Simulation summary

silicon replacing Hf at the (110) twin boundary in monoclinic HfO2, charge 0, one solute atom per 1.15 nm² by HSE06 (remark: not checked against measurements) → E_seg,min (from a substitutional site in bulk HfO2, negative if bound) -1.20 eV